| crystal | symmetry | system | theory | remark | result |
|---|---|---|---|---|---|
| Si(001)-(2×1):H with rebonded SB steps | - | reaction Si2H6(g) + H* → SiH3* + SiH4(g) (exchange with a surface group; the molecule's Si atom gives one of its own H atoms to the leaving group, and takes the surface's) at a surface Si atom that is rebonded to a step, in-plane supercell area 4.73 nm² | RPBE//r²SCAN+rVV10 | not checked against measurements | reactant adsorption energy (negative if bound) 0.35 eV; energy of reaction between isolated reactants and isolated products -0.11 eV; energy change from separated reactants to products still adsorbed on the surface 0.02 eV; product desorption energy -0.13 eV |
| hydroxylated α-quartz SiO2(0001) surface with a geminal silanol density of 9.7 OH/nm² | - | etch step (*O)2SiF2 + HF(g) + H2O(g) → (*O)SiF3 + *OH + H2O(g) (HF breaking the Si-O back bond, with H2O as the proton's relay), 1.44 nm² slab cell | HSE06-D3(BJ)//r²SCAN+rVV10 | not checked against measurements | coadsorption energy of the two molecules before reaction (negative = bound) -1.30 eV; E_rxn, isolated reactants to isolated products 0.09 eV; energy of the separated products relative to the separated reactants, at the most favourable site found -0.27 eV; reaction energy with products still adsorbed, relative to the separated reactants -0.52 eV |
| w-GaN with 18.8% Ti and 6.25% compensating vacancies on the cation sublattice | - | no applied stress, one SQS realization with cell contents Ga36Ti9N48, uniformly poled (one domain) | r²SCAN+rVV10 | not checked against measurements | second-order elastic constant C11 295 GPa; second-order elastic constant C12 129 GPa; second-order elastic constant C13 100 GPa; second-order elastic constant C33 297 GPa; second-order elastic constant C44 79 GPa |
| Al1 Zr1 | Cmcm | Al_i | LAK + defect scattering theory | not checked against measurements; another form has nearly the same energy | orientationally averaged specific residual resistivity (dilute limit) 26.8 μΩ cm per at.% |
| CH3CH2CH3* dissociation to CH3CH2CH2* + H* on the Al3Sc(111) surface exposing both Al and Sc | - | - | harmonic transition-state theory on optB88-vdW//rev-vdW-DF2 | the same calculation in rev-vdW-DF2 missed its lab check on barriers | log₁₀ of the forward rate constant kf (s⁻¹) at 200 °C -0.6; log₁₀ of the forward rate constant kf (s⁻¹) at 300 °C 1.6; log₁₀ of the forward rate constant kf (s⁻¹) at 400 °C 3.2; base-10 logarithm of the per-site reverse rate constant in s⁻¹ at 300 °C and unit coverages 3.0; log10 of the reactive uptake coefficient per gas-surface collision at T = 300 °C -10.0 |
| a free-standing (011) film of 8 cation layers cut from polar orthorhombic (Pca21) ZrO2 | - | polar axis c, with 2 × (OH⁻ added on the positive face and H⁺ added on the negative face) per 38 Å² cell | HSE06 on r²SCAN+rVV10 geometries | not checked against measurements; includes the effect of the field from its faces' net charge | slab energy in excess of the bulk crystal and free H2O at 0 K, divided by the total area of both surfaces 0.995 J/m²; E − E_ref (ref.: bulk monoclinic P21/c with isolated H2O at 0 K) 356.5 meV per cation |
| Ni1 Si2 | Fm-3m | free-standing 1.86 nm thick (111) film, 18 atomic planes, Si termination top and bottom, bulk-truncated d12(Si–Ni) = 0.78 Å, 300 K, I ∥ [1-21] | r²SCAN | not checked against measurements | Sharvin conductance per unit width 11.6 G₀/nm; area-normalized ballistic conductance 0.480 ×10¹⁵ S/m²; Sharvin conductance per unit area relative to the bulk value 0.840; (σ/τ)/(σ/τ)_bulk at equal constant τ 0.675 |
| pristine α-Al2O3(0001) | - | C atom (in CH3; bonded to 3 H, and to Al of the surface) of reacted SiMe3(OMe) (split into C3H9OSi (on Al and O) and CH3 (on Al)), adsorbed at a surface density of 0.73 × 10¹⁴ per cm² | r²SCAN ΔSCF on r²SCAN+rVV10 geometries | not checked against measurements; other products may be lower | core-level C 1s binding-energy shift (relative to C bonded to 3 H and Si in gaseous SiMe3(OMe)) -1.75 eV; initial-state part of the C 1s shift (relative to C bonded to 3 H and Si in gaseous SiMe3(OMe)) -0.73 eV; final-state (screening) part of the C 1s shift (relative to C bonded to 3 H and Si in gaseous SiMe3(OMe)) -1.02 eV |
| amorphous mixed oxide of indium, gallium and zinc in the atomic proportions 4:1:1 | - | In atom (neighbours O at 2.07, 2.09, 2.18 and 2.31 Å; H at 1.91 Å; nearest metal In at 3.33 Å; 1.91 Å from the defect) at interstitial H (charge -1; as H on metal; nearest metals In at 1.9 Å, In at 2.0 Å, Ga at 2.8 Å, In at 3.0 Å and In at 3.1 Å) | HSE06 on r²SCAN geometries | such values missed their lab check, which had only other elements; a learned potential made the glass; usually not the lowest form at this charge | QCC C_Q for In-115 176 MHz; ηQ 0.87 |
| free-standing HfO2 slab (parent phase: tetragonal P42/nmc, orientation: (001), cation layers: 6) | - | orientation referred to a 3.6 Å × 3.6 Å × 5.2 Å cell, in-plane strain εxx = εyy = +1.5%, uncovered faces | r²SCAN+rVV10 | the same calculation in HSE06 missed its lab check; it may have no barrier to the lower form; only metastable; the k-mesh can miss a band edge | ionisation potential from the bulk valence band maximum averaged over the two faces 8.02 eV |
| amorphous mixed oxide of indium, gallium and zinc in the atomic proportions 2:1:1 | - | O atom (bonded to 1 In, 1 Ga and 1 Zn at 1.87 to 2.10 Å), quenched, defect-free, sample ID 2 | LAK on r²SCAN geometries | such values missed their lab check; a learned potential made the glass | oxygen-17 quadrupolar coupling C_Q 4.41 MHz |
| adatom of molybdenum on (211)-oriented b.c.c. molybdenum | - | ideal truncation of the bulk crystal | RPBE | not checked against measurements | formation energy, with the bulk as the reference state 0.92 eV |
| slab model of the monoclinic Hf0.5Zr0.5O2 (001) surface (P21/c, free-standing, 6 cation layers) | - | hafnium and zirconium occupying alternate planes, 1 NH3 added to each face of the 27 Å² cell | HSE06 on r²SCAN+rVV10 geometries | not checked against measurements | surface energy (mean of both faces, relative to the crystal and free NH3 at 0 K) 0.8 J/m²; E − E_ref (ref.: bulk monoclinic P21/c with isolated NH3 at 0 K) 221.7 meV per cation; E(parent bulk) − E(monoclinic P21/c bulk) 0.1 meV per cation; binding energy per adsorbed NH3 relative to the pristine film (negative for favorable binding) -1.229 eV |
| gaseous SeHCl | - | name: chlorohydridoselenium | ωB97M-V without VV10//ωB97X-D3(BJ) | - | μ_tot 1.45 D |
| zinc-blende GaSb | F-43m | Mo on Ga's site | DD-RSH-CAM | - | highest stable charge state 1 e; minimum stable charge state -1 e |
| Ga1 P1 | F-43m | antiphase boundary on (110), laterally shifted from the ideal geometry, p = 10×10²⁰ cm⁻³ | LDA on r²SCAN geometries | not checked against measurements | fault energy per unit area 405 mJ/m² |
| β-Si3N4 | - | Au_Si, charge 0, spin 1/2, about C1 symmetry, nucleus: N with 3 Si at 1.78 to 1.81 Å, 3.15 Å from the atom with the most spin | HSE | the ground state is unsure | ¹⁴N A-tensor eigenvalue of smallest magnitude 2.55 MHz; ¹⁴N A-tensor eigenvalue of intermediate magnitude 2.58 MHz; A(¹⁴N) principal value (largest in magnitude) 6.47 MHz; core-polarization contribution to the ¹⁴N isotropic hyperfine coupling constant -1.15 MHz |
| coherently strained Os on Ni(111) | - | 3 atomic layers | r²SCAN+rVV10 | the program warned about an electronic state | E_vac − EF 5.39 eV; shortest interfacial bond length to substrate Ni 2.59 Å; QTAIM (Bader) charge per atom of the first layer -0.05 e; unsigned Hirshfeld spin moment per atom in the outermost layer 0.00 μ_B; d-band center of the top layer relative to the Fermi level -2.34 eV |
| amorphous In-Ga-Zn oxide (In:Ga:Zn = 5:1:6) | - | O atom (neighbours Zn at 2.11 Å (which has 4 O), In at 2.14 Å (5 O), In at 2.15 Å (4 O), In at 2.17 Å (6 O); 2.61 Å from the defect) at an O vacancy (charge +1; the missing O was bonded to 1 In and 3 Zn; nearest metals Zn at 1.8 Å, In at 2.0 Å, Zn at 2.5 Å, Zn at 2.8 Å and Zn at 3.7 Å) | r²SCAN | not checked against measurements; a learned potential made the glass; it may ionize in a larger cell; this form is never the stable one in HSE06 | ¹⁷O a_iso -70.0 MHz; ¹⁷O hyperfine tensor eigenvalue closest to zero -57.7 MHz; intermediate-magnitude principal value of the ¹⁷O hyperfine tensor -57.9 MHz; largest-magnitude principal component of the oxygen-17 hyperfine interaction -94.5 MHz |
| L10 CuAu | - | - | HSE | not checked against measurements; the lattice has imaginary phonons at 295 K in one or more functionals | product of bulk resistivity and electron mean free path for current along a, with constant mean free path 7.78 ×10⁻¹⁶ Ω m²; resistivity–mean free path product for transport along c, constant-λ approximation 9.01 ×10⁻¹⁶ Ω m²; orientation-averaged ρ₀λ figure of merit in the constant-mean-free-path approximation 8.15 ×10⁻¹⁶ Ω m² |
| Ga2 La3 Ni4 | C2/m | r2SCAN-relaxed structure, b < c < a | PBEsol + Boltzmann transport with a constant mean free path | not checked against measurements | transverse Lorentz-force magnetoresistance Δρ/ρ (mean over three axes, B × MFP = 100 T nm) 3.0 %; transverse Lorentz-force magnetoresistance Δρ/ρ (mean over three axes, B × MFP = 1000 T nm) 69 %; longitudinal orbital MR ratio [ρ(B) − ρ(0)]/ρ(0) at Bℓ = 100 T nm, three-axis mean 1.6 %; longitudinal orbital MR ratio [ρ(B) − ρ(0)]/ρ(0) at Bℓ = 1000 T nm, three-axis mean 31 % |
| adsorbate-free Ru(0001) | - | In atom (in CH3In; bonded to C, and to 3 Ru of the surface) of reacted InMe3 (split into CH3In (on Ru) and 2 × CH3 (on Ru)), adsorbed at a surface density of 0.99 × 10¹⁴ per cm² | PBEsol ΔSCF on r²SCAN+rVV10 geometries | not checked against measurements; other products may be lower | core-level In 3d5/2 binding-energy shift (relative to In bonded to 3 C in gaseous InMe3, after adding the adsorbate-free surface's work function) -1.59 eV |
| the gas-phase reaction HfCpCl3 + SiH3NHSiH3 → Hf(N(SiH3)2)CpCl2 + HCl | - | second reactant: a molecular model of an imide bridge; surface modeled: silicon nitride | ωB97X-D3(BJ) | - | length of the first reactant's hafnium–chlorine bond undergoing reaction 2.35 Å; Mayer bond index for the Hf-Cl bond that reacts in the first reactant 1.10; Hf partial charge in the first reactant (Hirshfeld scheme) 0.56 e; bond distance d(H–N) (reactant 2, reacting bond) 1.01 Å; Mayer bond order (MBO) of the reactive H–N bond in the second reactant 0.91 |
| electron-impact fragmentation of GeH3F gas into the cation GeH3⁺ and the atomic anion F⁻ | - | - | ωB97M-V//ωB97X-D3(BJ) | not checked against measurements | thermochemical onset at 0 K 9.88 eV |
| monoclinic (P21/c) Hf0.5Zr0.5O2 with Gd on 6.25% of the cation sites, Ga on 6.25% of the cation sites and compensating vacancies on 3.12% of the O sites | - | stress-free, one quasi-random Hf14Zr14Gd2Ga2O62 cell | DFT-LDA | - | average low-frequency dielectric constant at constant strain 19.1; lowest eigenvalue of the clamped static dielectric tensor 16.1; middle eigenvalue of the static dielectric tensor at fixed strain 20.5; largest eigenvalue of the static dielectric tensor at fixed strain 20.8 |
| wet-etch step in which aqueous HF2⁻ breaks the Si-Ge bond of the SiGe cluster model Si(GeH3)2(OH)-GeH3 | - | 3 additional explicit water molecules, 1 M etchant, associative mechanism | ωB97M-V/C-PCM//B3LYP-D4 | this method missed its lab check; ωB97M-V's barriers for Ge and SiGe are far above those from measured etch rates | Gibbs free energy barrier at 25 °C (largest rise from the reactants or any preceding minimum) 63.6 kJ/mol; log₁₀(k_TST/s⁻¹) per bond (25 °C, [etchant] = 1 M) 1.6 |
| amorphous MoO3 with 4.1 × 10¹⁴ OH/cm² (model of Mo native oxide) | - | reaction BuPO3H2 → O2P(OH)Bu* + H* (by O-H scission; BuPO3H2 = butylphosphonic acid), in-plane cell area 1.46 nm², pressure of the gas 10 Pa | transition-state theory on HSE06-D3(BJ)//r²SCAN+rVV10 | r2SCAN+rVV10 missed its lab check on sticking probabilities; a higher saddle may lie on the way; no saddle was found; one patch of a glass that a learned potential made; the path is probably at a poor site; the product can fall back, so it assumes a further step that takes 1 s | log10 of net reaction events per site per second at 150 °C, disregarding competing reactions -4.4; log10 of net reaction events per site per second at 250 °C, disregarding competing reactions -4.1; log10 of net reaction events per site per second at 350 °C, disregarding competing reactions -6.0; log10 of net reaction events per site per second at 450 °C, disregarding competing reactions -7.5 |
| Si1 Zr1 | Cmcm | Zr-Si divacancy | r²SCAN | not checked against measurements | ΔVm (c axis) -3.8 Å³; Vineyard attempt frequency along c 130 THz; absolute value of the imaginary vibrational frequency at the transition state for the jump along the c axis 2.3 THz |
| gas-phase reaction SnH3(NHtBu) → SnH2 + tBuNH2 | - | - | ωB97M(2)//PBE0-D3(BJ) | not checked against measurements | single-step enthalpy barrier at 298 K 198.1 kJ/mol |
| InAl7N8 | Cm | Y on In's site, an ordered alloy | DD-RSH-CAM | a charge may not be stable | (2+/1+) level relative to the valence band maximum 0.03 eV; (2+/1+) level's depth below the conduction band minimum 5.19 eV |
| amorphous indium-gallium oxide (3:1 In:Ga) | - | O atom (bonded to 3 In and 1 Ga at 2.00 to 2.22 Å), quenched, defect-free, sample ID 4 | r²SCAN with semicore states | such values missed their lab check; a learned potential made the glass | oxygen-17 quadrupolar coupling C_Q 2.95 MHz |
| InP (F-43m) with Sn on 6.25% of the In sites (1.2×10²¹ cm⁻³) | - | periodic array of neutral dopants, at the undoped r2SCAN+rVV10 lattice, no spin-orbit coupling | LAK on r²SCAN geometries | not checked against measurements; its carriers are neither clearly free nor bound | Sn-projected weight of the conduction-band edge 7.9 %; CBM spin splitting (minority − majority) 0.148 eV |